Formula, Case, Theory, Remark, Result
an isolated pair of neutral I and Ta atoms, "lowest electronic state found, relative to the separate atoms", scalar-relativistic CCSD(T), "not checked against measurements; lacks spin-orbit coupling, which matters here", potential energy of interaction with the atoms 1.8 Å apart 9.656 eV; potential energy of interaction with the atoms 2.2 Å apart -1.284 eV
Sc + Sr system (two neutral atoms in free space), "zero of energy at infinitely separated atoms, lowest electronic state obtained", scalar-relativistic ωB97M-V, not checked against measurements, potential energy of interaction with the atoms 1.2 Å apart 63.17 eV; potential energy of interaction with the atoms 1.3 Å apart 43.59 eV; potential energy of interaction with the atoms 1.4 Å apart 30.36 eV; potential energy of interaction with the atoms 1.5 Å apart 21.30 eV; potential energy of interaction with the atoms 1.6 Å apart 15.04 eV; potential energy of interaction with the atoms 1.8 Å apart 7.765 eV
an isolated pair of neutral Te and W atoms, "lowest electronic state found, relative to the separate atoms", scalar-relativistic CCSD(T), "not checked against measurements; lacks spin-orbit coupling, which matters here", potential energy of interaction with the atoms 1.8 Å apart 7.015 eV; potential energy of interaction with the atoms 2.4 Å apart -3.093 eV
As + Ta system (two neutral atoms in free space), "zero of energy at infinitely separated atoms, lowest electronic state obtained", scalar-relativistic LDA, not checked against measurements, potential energy of interaction with the atoms 0.35 Å apart 8296.0 eV; potential energy of interaction with the atoms 0.4 Å apart 5620.3 eV; potential energy of interaction with the atoms 0.45 Å apart 3944.9 eV; potential energy of interaction with the atoms 0.5 Å apart 2835.7 eV; potential energy of interaction with the atoms 0.6 Å apart 1495.3 eV; potential energy of interaction with the atoms 0.7 Å apart 819.0 eV